{"formula": "SiC", "sg": "F-43m", "case": "titanium on the silicon sublattice at the Si-core 90° Shockley partial dislocation, Burgers vector 1/6⟨112⟩, line along ⟨110⟩, glide plane (111), core structure: glide set, with the double-period reconstruction, one defect per 12.3 Å of line", "xc": "HSE06 on r²SCAN geometries", "remark": "the same calculation in r2SCAN missed its lab check in Si", "binding energy to the dislocation (positive = attractive) at a Fermi level 0.64 eV above the VBM [eV]": 1.65, "binding energy to the dislocation (positive = attractive) at a Fermi level 2.23 eV above the VBM [eV]": 0.82}